Within r2SCAN, Y on Si's site in zinc-blende SiGe (space group F-43m) (an ordered alloy, net spin 0 μB at charge +1 and 1 μB at charge 0) is found to have a total mass-weighted distortion ΔQ (+1/0) of 9.53 amu^½ Å and a largest atom displacement on changing charge state, +1/0 of 0.70 angstrom. Carbon substituting for oxygen in monoclinic HfO₂ (O site in a shell of 3 Hf, mean radius 2.08 Å, charge states +3 and +2 with net moments of 1 μB and 0 μB respectively) was studied in HISS (remark: it has rearranged away from the named sites; one charge is never the lowest (negative U); the spin is unsure), where its total mass-weighted distortion ΔQ (+3/+2) equals 2.38 amu^½ Å and its largest atom displacement on changing charge state, +3/+2 equals 0.15 angstrom. Within r2SCAN, S on Si's site next to Sn on Si's site in diamond cubic Si (space group Fd-3m) (net spin 1 μB at charge +1 and 0 μB at charge 0) is found to have a total mass-weighted distortion ΔQ (+1/0) of 0.33 amu^½ Å and a largest atom displacement on changing charge state, +1/0 of 0.02 angstrom. Within r2SCAN, hydrogen at an interstitial site neighboring fluorine at an interstitial site in quartz (SiO₂) (space group P3₂21) (spin magnetic moments of 1 and 0 μB in charge states +1 and 0, respectively, metastable in charge state 0) (remark: one charge would lose its carrier to a band) is found to have a total mass-weighted distortion ΔQ (+1/0) of 2.31 amu^½ Å and a largest atom displacement on changing charge state, +1/0 of 0.23 angstrom. Within DD-r2SCAN, a vacancy of Si in β-Si3N4 (space group P63/m) (net spin 2 μB at charge 0 and 1 μB at charge -1) is found to have a total mass-weighted distortion ΔQ (0/-1) of 1.00 amu^½ Å and a largest atom displacement on changing charge state, 0/-1 of 0.10 angstrom. Lithium substituting for gallium in monoclinic Ga₂O₃ (at the Ga site with 6 O neighbors (average distance 2.00 Å), spin moment 1 μB in the -1 charge state and 0 μB in the -2 charge state, with the -1 charge state in a metastable structure) was studied in HSE06, where its total mass-weighted distortion ΔQ (-1/-2) equals 2.12 amu^½ Å and its largest atom displacement on changing charge state, -1/-2 equals 0.22 angstrom. Within HISS, a silicon monovacancy neighboring boron substituting for silicon in 4H-SiC (hh configuration (hexagonal Si site + hexagonal Si site), total magnetic moment 3 μB for q = -2 and 2 μB for q = -3, metastable configuration for q = -3) (remark: the spin is unsure; the pair isn't bound at some charges) is found to have a total mass-weighted distortion ΔQ (-2/-3) of 0.79 amu^½ Å and a largest atom displacement on changing charge state, -2/-3 of 0.07 angstrom. Within HSE06, Rh on Al's site in alpha-Al2O3 (space group R-3c) (net spin 2 μB at charge +2 and 1 μB at charge +1) is found to have a total mass-weighted distortion ΔQ (+2/+1) of 1.00 amu^½ Å and a largest atom displacement on changing charge state, +2/+1 of 0.11 angstrom. Hydrogen at an interstitial site neighboring an oxygen monovacancy in ZnGaInO₄ (space group P2/m) (cation-ordered structure, O site coordinated by 3 In + 1 Zn, average distance 2.12 Å, total magnetic moment 1 μB for q = +2 and 0 μB for q = +1, metastable configuration for q = +1) was studied in r2SCAN (remark: one charge is never the lowest (negative U); the pair isn't bound at some charges), where its total mass-weighted distortion ΔQ (+2/+1) equals 7.03 amu^½ Å and its largest atom displacement on changing charge state, +2/+1 equals 0.78 angstrom. Within HSE06, Sc on Ga's site next to a vacancy of Ga in wurtzite GaN (space group P63mc) (net spin 2 μB at charge -1 and 1 μB at charge -2) is found to have a total mass-weighted distortion ΔQ (-1/-2) of 1.72 amu^½ Å and a largest atom displacement on changing charge state, -1/-2 of 0.10 angstrom. Within HSE06, near-interfacial interstitial H in a stack of nitrided SiO₂ on the polar faces of 4H-SiC (1.0 Å into the amorphous SiO2 from interface 2, the C face, (000-1), of 4H-SiC against nitrided SiO2, bonded to 1 O at charge +1, bonded to 1 O at charge -1) (remark: one site in one model; the H stays a proton, with its electrons on the stack's own atoms; this method missed its lab check; includes rebonding) is found to have a mass-weighted distortion ΔQ (+1/0) of 7.5 amu^½ Å. Within HSE06, hydrogen at an interstitial site near the junction of monoclinic-phase HfO₂(001) and amorphous SiO₂ (4.4 Å deep in the amorphous SiO₂ measured from interface #2, number of bonds: 1 to O for charge +1 e, 1 to Si for charge -1 e) (remark: one site in one model; a metastable level; its depth differs with its charge; this method missed its lab check; includes rebonding) is found to have a mass-weighted distortion ΔQ (+1/0) of 3.1 amu^½ Å. Within HSE06, a near-interface oxygen vacancy at the Al₂O₃/In₀.₅Ga₀.₅As(001) interface with cation termination (5.8 Å into the amorphous Al2O3 from interface 2, the lower cation-terminated (001) face of In0.5Ga0.5As against Al2O3, at a site bonded to 3 Al) (remark: one site in one model; a metastable level; not converged with the cell's size; this method missed its lab check; includes rebonding) is found to have a mass-weighted distortion ΔQ (+1/0) of 7.4 amu^½ Å. Within HSE06, an O vacancy near the o-Hf₀.₅Zr₀.₅O₂(100)/a-SiO₂ interface (distance to interface 2 = 4.6 Å, in a-SiO₂, Si coordination number 2) (remark: one site in one model; not converged with the cell's size; this method missed its lab check; includes rebonding) is found to have a mass-weighted distortion ΔQ (+2/0) of 17.2 amu^½ Å.